DFT results

Compound  Space group  Method  Mean Bader atomic volume of zinc [Å³]  Mean Bader atomic volume of manganese [Å³]  Mean Bader atomic volume of tin [Å³]  Mean Bader atomic volume of oxygen [Å³]
MnO4SnZn  Imma, no. 74  r²SCAN+U  11.5  9.5  10.0  13.4